Computed values

We ran hybrid DFT (HSE06) on Rh on the Pt site (Rh(Pt)) (site 3 of 3) in a sheet of VPt3S2Se6 (x_Rh = 11.1%) and found that its calculated max. energy gap near EF is 0.732 eV, its calculated energy of the lowest unoccupied state relative to the highest occupied state is 0.341 eV, its total spin magnetic moment of the cell is 2 μB and its maximum spin magnetic moment on a single atom is 1.260 μB.
We ran hybrid DFT (HSE06) on a neutral Ta-on-Al antisite (site 2 of 2) in Al2TaNbO8 [C2] (24-atom cell) and found that its calculated max. energy gap near EF is 2.808 eV, its calculated energy of the lowest unoccupied state relative to the highest occupied state is 0.892 eV, its total spin magnetic moment of the cell is 2 μB and its maximum spin magnetic moment on a single atom is 0.771 μB.
We ran hybrid DFT (HSE06) on Nb substituting for In in zinc-blende InAs [F-43m] (12.5% Nb) and found that its calculated max. energy gap near EF is 0.200 eV, its calculated energy of the lowest unoccupied state relative to the highest occupied state is 0.200 eV, its total spin magnetic moment of the cell is 2 μB and its maximum spin magnetic moment on a single atom is 1.369 μB. Experiment gives undoped InAs (cubic, F-43m) a band gap of 0.36 eV (300 K).
When K on the Zr site (K(Zr)) in c-zirconium(IV) nitride [#220] (1 out of 12) is calculated with hybrid DFT (HSE06), the calculated max. energy gap near EF is 1.892 eV and the calculated energy of the lowest unoccupied state relative to the highest occupied state is 0.000 eV. In experiments on undoped Zr3N4 (cubic Th3P4 type, I-43d), the band gap is 1.6 eV (direct; spectroscopy combined with theory, soft X-ray spectroscopy).